Computed values

| Crystal | Space group | Method | Nearest-neighbour bond length d(Pd–Si) [angstrom] | Nearest-neighbour bond length d(Pd–Zn) [angstrom] | Nearest-neighbour bond length d(Sr–Zn) [angstrom] |
|---|---|---|---|---|---|
| tetragonal Sr$_2$Pd$_4$ZnSi$_3$ | P$\bar{4}$m2 | r2SCAN meta-GGA | 2.46 | 2.53 | 3.28 |